Calculated properties

CCO* → C2* + O* on Rh(211) precovered with 3.7 CHC/nm², surface cell area 1.07 nm² / harmonic transition-state theory on optB88-vdW//rev-vdW-DF2 (remark: the same calculation in rev-vdW-DF2 missed its lab check on clean surfaces' barriers; the barrier may be too high, as the path starts above the reactants' lowest state; the layer rearranges into a higher form than its reference, and a lower one may exist) / lg(k_fwd/s⁻¹) at 200 °C -15.5 / lg(k_fwd/s⁻¹) at 300 °C -10.7 / lg(k_fwd/s⁻¹) at 400 °C -7.3 / 300 °C reverse rate constant per site at unit coverages, log10(k/s⁻¹) 0.5